4H-SiC (#186), P_C–Cl_C center, global-minimum configuration found for each charge state by r2SCAN meta-GGA (remark: the pair may not be bound; its two charges lie on unlike sites or axes; not checked against measurements) -> transition level above valence band (+1/0) 2.04 eV, pressure coefficient of the transition level's height above the valence band (+1/0) 5 meV/GPa, pressure coefficient of the transition level's depth below the conduction band (+1/0) -3 meV/GPa
O_i near the interfaces of the Hf0.5Zr0.5O2/SiO2/Si(001) stack, 0.7 Å into the amorphous SiO2 from interface 2, the first interface of SiO2 with Hf0.5Zr0.5O2, bonded to 1 Hf + 2 Zr at charge 0, bonded to 1 Hf + 2 Si at charge -2 by HSE06 hybrid DFT (remark: one site in one model; shallow levels aren't counted; its depth differs with its charge) -> stable charge across the gap of Si -2 e
layered hexagonal AlN alloyed with Ca and Zr (8.33% and 8.33% of the cation sublattice, respectively), flat layers imposed, film constrained in plane to the (0001) net of the wurtzite phase, equibiaxial strain 0%, alloy modeled by one Al40Ca4Zr4N48 SQS by r2SCAN+rVV10 -> effective coordination number of Al 3.4, mean bond length of Al 1.838 Å, effective coordination number of Ca 4.5, mean bond length of Ca 2.169 Å, effective coordination number of Zr 4.3, mean bond length of Zr 2.046 Å
Si0.5Ge0.5(100), with OH on each dimer's Si and H on its Ge, on alternate sides of the row, surface Ge atom (bonded to H, Si and Ge, and to Mo of the adsorbate; 1.4 Å below the adsorbate-free surface's top heavy atom) beside reacted MoF6 (split into F5Mo (on Ge) and F (on Si)), coverage 0.82 per nm² by r2SCAN ΔSCF on r2SCAN+rVV10 geometries (remark: its lab check passed, but had no case like this; one random arrangement of the alloy; a 3p hole stands in for the 3d one; other products may be lower) -> initial-state part of the Ge 3d5/2 shift (relative to the substrate's own line) 0.11 eV
amorphous In-Zn oxide (In:Zn = 5:1), O atom (neighbours Zn at 1.92 Å (which has 4 O), In at 2.05 Å (5 O), In at 2.12 Å (5 O); 2.47 Å from the defect) at an O vacancy (charge +2; the missing O was bonded to 3 In; nearest metals In at 2.2 Å, In at 2.4 Å, In at 2.7 Å, Zn at 2.9 Å and In at 3.4 Å) by r2SCAN meta-GGA (remark: not checked against measurements; a learned potential made the glass; without the cell's charged background, about 0.2 eV higher per unit of positive charge; with the core hole its sign may differ) -> initial-state O 1s binding-energy shift (relative to its element's mean in the defect-free film) 0.36 eV, initial-state O 1s binding-energy shift (relative to the same atom without the defect) 1.04 eV
diamond cubic Si (Fd-3m), interstitial Mg, charge +1, spin 1/2, about Td symmetry, nucleus: Si with 4 Si at 2.35 to 2.36 Å, 9.74 Å from the atom with the most spin, mean of 12 alike by PBEsol on HSE06 geometries (remark: probably depends on the cell's size; sensitive to the k-mesh) -> net spin on the atom (in its Voronoi cell) 0.005 electrons
RuTi (Pm-3m), Ge migration by the vacancy mechanism, on Ru's site, paired with a vacancy of Ru by r2SCAN meta-GGA (remark: not checked against measurements; an upper bound; activation energies built on it missed their lab check) -> migration barrier (in all three dimensions) 4.40 eV, top of the highest hop in which the guest moves (above the lowest guest-vacancy pair) 3.33 eV
wurtzite AlN, Zn_Al–Hf_Al center, charge -1, spin 1/2, about Cs symmetry, nucleus: N with 4 Al at 1.87 to 1.90 Å, 3.66 Å from the atom with the most spin, mean of 2 alike by DD-PBE0 on HSE06 geometries (remark: the sign means little, as η is near 1) -> quadrupole coupling eQVzz/h of ¹⁴N -0.12 MHz
polar Pca2₁ orthorhombic ZrO2, (101) film, biaxial strain ε = -2%, uniform switching, tetragonal pathway by HSE06 on r2SCAN+rVV10 geometries (remark: not checked against measurements) -> switching barrier 37.5 meV per formula unit
zircon-type HfSiO4, H_i–B_Si center, charge +1, spin 1/2, about C1 symmetry, nucleus: O with 1 Si at 1.63 Å and 2 Hf at 2.09 to 2.33 Å, 2.87 Å from the atom with the most spin by r2SCAN on HSE06 geometries (remark: in a test radical the isotropic part was over 25% off the all-electron value) -> isotropic ¹⁷O hyperfine coupling a -4.51 MHz, axial ¹⁷O hyperfine coupling b (A∥ = a + 2b) -4.11 MHz
polar orthorhombic (Pca21) HfO2 with Ba on 6.25% of the cation sites and compensating vacancies on 3.12% of the O sites, clamped to the polar phase's (001) plane at +2% biaxial strain, in its own lowest orientation, one quasi-random Hf30Ba2O62 cell by r2SCAN+rVV10 (remark: not checked against measurements) -> energy relative to the polar Pca21 film -19.5 meV per formula unit
P-doped 2H-WSe2 (P63/mmc) with 2.08% of Se sites substituted (6.7×10²⁰ cm⁻³), bulk layered host at its undoped r2SCAN+rVV10 lattice constants, regularly spaced neutral dopants, without spin-orbit effects by r2SCAN on r2SCAN+rVV10 geometries (remark: not checked against measurements) -> shift of the valence band edge on doping (aligned at the host's cores) 0.117 eV, spectral weight kept by the valence band edge 89 %, share of the valence band edge on P 5.4 %, shift of the conduction band edge on doping (aligned at the host's cores) 0.033 eV, spectral weight kept by the conduction band edge 98 %, share of the conduction band edge on P 0.2 %
a-InGaO (In:Ga = 2:1), O atom (bonded to 3 In and 1 Ga; 2.97 Å from the defect) at an O vacancy (charge +2; the missing O was bonded to 2 In and 1 Ga; nearest metals In at 2.2 Å, In at 2.2 Å, Ga at 2.9 Å, In at 3.1 Å and Ga at 3.2 Å) by r2SCAN meta-GGA (remark: such values missed their lab check; a learned potential made the glass) -> quadrupole coupling C_Q of ¹⁷O -1.20 MHz, field-gradient asymmetry η 0.32
O/Al(111) at a coverage of 4.8 atoms/nm², recoil ejection of Al from the surface, θ = 0° kick along the outward normal to Al, 6.754 eV, anchored by 8 Al-Al and 2 Al-O bonds, 0.70 Å below the highest atom, 0.83 nm² cell, 0 K, single trajectory by r2SCAN molecular dynamics -> kinetic energy of the Al along the normal (at 66.42 fs) 1.53 eV, kinetic energy of the Al along the normal (at 83.76 fs) 0.93 eV, kinetic energy of the Al along the normal (at 104.76 fs) 0.62 eV, kinetic energy of the Al along the normal (at 128.76 fs) 0.46 eV
H scission step BH2OC(CH3)(CHC(CH3)(O))* → BHOC(CH3)(CHC(CH3)(O))* + H* on the (111) facet of Ir by r2SCAN+rVV10//rev-vdW-DF2 (remark: the same calculation in rev-vdW-DF2 missed its lab check; a lower, chelated state may have been missed; the barrier may be far too high, as the path may not begin at the reactant's lowest pose; an earlier saddle may be higher) -> activation barrier from the adsorbed reactant 0.46 eV
RuSi (#221), Br_i, a further low-energy defect structure, host Si dislodged to an off-lattice position by Br taking its site, 8 Ru and 7 Si around the Br atom, which lies 0.13 Å from the closest ideal Si site by r2SCAN meta-GGA -> Bader charge of Br -0.30 e, Bader volume of Br 14.7 Å³